diffusion of Ru along the Σ9 (221)[1-10] symmetric tilt grain boundary of fcc Ir | RPBE (remark: the same calculation in r2SCAN missed its lab check) | Em of the substitutional Ru–Ir vacancy pair along [1-10]: 1.44 eV | Em of the substitutional Ru–Ir vacancy pair along [11-4]: 1.59 eV